DFT results

| Crystal | Space group | System | Theory | Remark | Result |
|---|---|---|---|---|---|
| AgCuAl2Se4 | I-42m | - | GGA-PBEsol | doubtful | mean electronic relative permittivity 8.454; long-wavelength refractive index (mean over directions) 2.908 |
| MgCd2ZnSe4 | Pm | - | GGA-PBEsol | doubtful | mean electronic relative permittivity 6.686; long-wavelength refractive index (mean over directions) 2.586 |
| LiAgGa2Se4 | I-4 | - | GGA-PBEsol | doubtful | mean electronic relative permittivity 7.509; long-wavelength refractive index (mean over directions) 2.740 |
| ZrTi2Ni3Si3 | P3m1 | biaxially strained by -1.5% in the (0001) plane | GGA-PBEsol | doubtful | mean electronic relative permittivity 21.09; long-wavelength refractive index (mean over directions) 4.593 |
| CaMgO2 | Pmmn | - | GGA-PBEsol | - | mean electronic relative permittivity 3.639; long-wavelength refractive index (mean over directions) 1.908 |
| BaSrPb4Te6 | C2/m | uniaxial [010] strain of -1.2% | GGA-PBEsol | doubtful | mean electronic relative permittivity 15.83; long-wavelength refractive index (mean over directions) 3.978 |
| La2Br4ICl | Amm2 | - | GGA-PBEsol | - | mean electronic relative permittivity 4.418; long-wavelength refractive index (mean over directions) 2.102 |
| K2LiF3 | C2/c | - | GGA-PBEsol | - | mean electronic relative permittivity 2.027; long-wavelength refractive index (mean over directions) 1.424 |
| Cs2CaClI3 | Immm | - | r²SCAN | - | mean electronic relative permittivity 2.881; long-wavelength refractive index (mean over directions) 1.697 |
| CsCd2BO3Cl2 | R32 | - | r²SCAN+D3(BJ) | - | mean electronic relative permittivity 2.434; long-wavelength refractive index (mean over directions) 1.560; birefringence (extraordinary less ordinary index) -0.008 |
| Tl3CO3F | P6_3/m | - | GGA-PBEsol | - | mean electronic relative permittivity 4.638; long-wavelength refractive index (mean over directions) 2.154 |
| InGa6P7 | R3m | - | GGA-PBEsol | doubtful | mean electronic relative permittivity 10.83; long-wavelength refractive index (mean over directions) 3.290 |
| Sc3In2GaN6 | P3m1 | +1.12% shear strain between [1-100] and [0001] | r²SCAN+D3(BJ) | - | mean electronic relative permittivity 6.258; long-wavelength refractive index (mean over directions) 2.502 |
| K2GeH6 | P-3m1 | - | GGA-PBEsol | doubtful | mean electronic relative permittivity 3.901; long-wavelength refractive index (mean over directions) 1.975 |
| Sr3CaSO3 | Pm-3m | - | SG4 | - | mean electronic relative permittivity 4.388; long-wavelength refractive index (mean over directions) 2.095; birefringence (extraordinary less ordinary index) 0.000 |
| HgTl2F2 | I4/mmm | - | GGA-PBEsol | doubtful | mean electronic relative permittivity 5.855; long-wavelength refractive index (mean over directions) 2.420 |